First-principles data

When an O atom (bonded to 2 Ga and 1 Zn; 2.95 Å from the defect) at an O vacancy holding one H (charge +1; as H on metal; the missing O was bonded to 2 Ga and 1 Zn; nearest metals Zn at 2.0 Å, Ga at 2.5 Å, Ga at 3.3 Å, In at 3.6 Å and In at 3.7 Å) in InGaZnO4 (amorphous, low density, 4.75 g/cm³) is calculated with r2SCAN meta-GGA (remark: not checked against measurements; a learned potential made the glass; includes a lasting rearrangement of the glass; without the cell's charged background, about 0.2 eV higher per unit of positive charge; with the core hole its sign may differ), the initial-state O 1s core-level shift (CLS) from the mean O binding energy in the defect-free film is 0.11 eV and the initial-state oxygen 1s core-electron binding energy minus that of the same atom without the defect is -0.15 eV.
We ran B3LYP-D4/C-PCM on the intermediate in the aqueous cleavage of the Ge-Ge bond of GeH2F-GeH3 (a cluster model of germanium) by HF (3 further explicit waters, etchant at 1 mol/L, associative path; at this point: adduct) and found that its length of the Ge–Ge bond to the leaving group is 2.435 Å.